First-principles data

Zn2As3I (C2/c, No. 15), with the lattice vectors of Hg2As3I by DFT (PBE) => reciprocal of the direction-averaged inverse hole effective mass 0.535 m0
GaAl5N6 (P31m, No. 157), uniaxially strained by -1.5% along [0001] by DFT-LDA => V/N 10.2 Å³/atom
ordered HgS0.5Se0.5 (P-4m2, No. 115), uniaxially strained by +1% along [001] by Stillinger-Weber (force field) => strain energy per atom 0.363 meV/atom, stress along the uniaxial loading direction (positive for tension) 0.441 GPa
NiPt2CoFe4 (Cm, No. 8), under biaxial strain of -2.25% in the (001) plane by DFT (PBEsol) => electronic DOS in a window of about ±0.2 eV centered on the Fermi energy 0.846 states/eV per atom, spin polarization ratio near the Fermi energy -31.44 %, largest local magnetic moment (spin contribution) 2.721 μB, strain energy per atom 11.14 meV/atom, mean in-plane normal stress in the tension-positive convention -6.937 GPa
A15 GaMo3 by r2SCAN meta-GGA => electronic DOS in a window of about ±0.2 eV centered on the Fermi energy 0.431 states/eV per atom
In12P6As3BiSb2 (P1, No. 1) by PET-OMat-S+D3(BJ) (machine-learned potential) => formation energy per atom -0.09 eV per atom
ordered Hf0.5Zr0.5TaSi2 (Pmm2, No. 25), under biaxial strain of +1% in the (001) plane by DFT (PBE) (remark: doubtful) => strain energy per atom 2.417 meV/atom
Hf4PtZn (C2/m) by WC => electronic DOS in a window of about ±0.2 eV centered on the Fermi energy 0.637 states/eV per atom
ordered Mo0.5W0.5O3 (Amm2, No. 38), +1.6% (001) biaxial strain, out-of-plane dimension fixed by DFT (PBEsol) => strain energy per atom 8.025 meV/atom, mean in-plane normal stress in the tension-positive convention 5.579 GPa
ordered Ga0.5Al0.5P0.25Sb0.75 (Pm, No. 6), under biaxial strain of +0.75% in the (001) plane by DFT-LDA => calculated bandgap energy 0.00 eV
Ca2Mg2OF6 (Pmmn) by DFT (PBEsol) => cell length a 7.019 angstrom, b lattice parameter 7.441 angstrom, c 5.197 angstrom, crystal density 3.166 g/cm³, mean nearest-neighbour distance 2.079 angstrom, smallest first-neighbour distance of oxygen 1.997 angstrom
SbAlPAs (R3m, No. 160) by DFT (PBE) => V/N 27.0 Å³/atom